Simulation summary

Q: What does r2SCAN give for an O atom (bonded to 2 In, 1 Ga and 1 Zn; 3.29 Å from the defect) at an O vacancy (charge +2; the missing O was bonded to 1 Ga and 3 Zn; nearest metals Zn at 2.1 Å, Zn at 2.6 Å, Zn at 2.7 Å, Ga at 2.9 Å and In at 3.5 Å) in InGaZnO4 in the amorphous state (remark: not checked against measurements; a learned potential made the glass; without the cell's charged background, about 0.2 eV higher per unit of positive charge; with the core hole its sign may differ)?
A: The O 1s binding energy shift in the initial-state approximation, relative to the O mean in the pristine film is 0.53 eV and the ΔEB(O 1s, initial state) with respect to the same site in the defect-free cell is 0.15 eV.